DFT results

crystal; symmetry; case; functional; result
InGaZnO₄; P2/m; Mg_Zn–Oᵢ, Ga and Zn ordered in rows, charge +1, spin 1/2, about Cs symmetry, nucleus: In with 5 O at 2.07 to 2.20 Å, 2.59 Å from the atom with the most spin; HSE06; "¹¹⁵In nuclear quadrupole coupling constant 198 MHz; η_Q 0.05; net unpaired spin inside the atomic Voronoi polyhedron -0.003 electrons; s-projected spin magnetization within the atom's PAW sphere -0.001 electrons; p-orbital spin population in the atom's PAW sphere -0.004 electrons"
bixbyite In2O3; Ia-3; F on O's site next to interstitial F, charge +1, spin 1/2, about C1 symmetry, nucleus: In with 6 O at 2.09 to 2.22 Å, 2.09 Å from the atom with the most spin; r2SCAN on HSE06 geometries; "¹¹⁵In nuclear quadrupole coupling constant 185 MHz; net unpaired spin inside the atomic Voronoi polyhedron -0.004 electrons"